Simulation summary

Task: estimate the hybrid DFT (HSE06) result for the point defect C<sub>Se</sub> in gamma-indium(II) selenide (R3m) (3a site, CN = 3 (In), d<sub>avg</sub> = 2.65 Å).
Answer: distance from the C atom to its nearest neighbour, In (charge 0) 2.16 Å, displacement of the C atom from the lattice site (charge 0) 0.66 Å, distance from the C atom to its nearest neighbour, In (charge -1) 2.16 Å and displacement of the C atom from the lattice site (charge -1) 0.59 Å